Calculated properties

Co2N, (100) slab, roughly 8 Å in thickness, outermost Co sites occupied by Zn by PBEsol => DOS within ~0.2 eV of EF 0.763 states/eV per atom, spin polarization near the Fermi level 0.39 %, largest local magnetic moment (spin contribution) 0.150 Bohr magnetons
Hf2CuGe (P21/m), (010) surface, 5.6 Å film by PBEsol => DOS within ~0.2 eV of EF 0.849 states/eV per atom
MoPtNi2 (100) (I4/mmm, tetragonal), 7.5 Å thin film by PBEsol => DOS within ~0.2 eV of EF 0.890 states/eV per atom
Ni5Ge (100) (C2/m, monoclinic), 14.7 Å thin film by PBEsol => DOS within ~0.2 eV of EF 1.322 states/eV per atom, spin polarization near the Fermi level -38.29 %, largest local magnetic moment (spin contribution) 0.324 Bohr magnetons
TaRu5 (10-10) (P-62m, hexagonal), 4.1 Å thin film by r²SCAN => DOS within ~0.2 eV of EF 1.177 states/eV per atom
VSnO4 (I41md), (110) surface, 9.2 Å film by PBEsol => DOS within ~0.2 eV of EF 0.310 states/eV per atom, spin polarization near the Fermi level 59.67 %, largest local magnetic moment (spin contribution) 0.802 Bohr magnetons
LaIr2Ga2 (100) (P4/nmm, tetragonal), 8.5 Å thin film by optB86b-vdW => DOS within ~0.2 eV of EF 0.517 states/eV per atom
SrTl3, (111) slab, roughly 8 Å in thickness, outermost Sr sites occupied by La by HSE06 (remark: doubtful: the k-mesh, or the interpolation on it, may be too coarse) => DOS within ~0.2 eV of EF 0.543 states/eV per atom